Computed values

When the CaZn3Al(100) surface in I4mm, no. 107 (thickness t = 6.2 Å) is calculated with HSEsol (remark: doubtful: it includes the strain energy of another functional's geometry), the surface energy σ is 1.05 J/m².
We ran HSE06 on the (100) surface of FePtPdNi in I-4m2 (5.7 Å film) (remark: doubtful: it includes the strain energy of another functional's geometry) and found that its surface energy σ is 1.76 J/m².
When the IrAg2CuAl4(11-20) surface in P3m1, no. 156 (thickness t = 4.2 Å) is calculated with r2SCAN+SOC (remark: doubtful: it includes the strain energy of another functional's geometry), the surface energy σ is 1.27 J/m².
When the RhAg3Zn4(110) surface in P4/mmm, no. 123 (thickness t = 4.3 Å) is calculated with PET-MAD-S 1.6 (machine-learned potential), the surface energy σ is 1.14 J/m².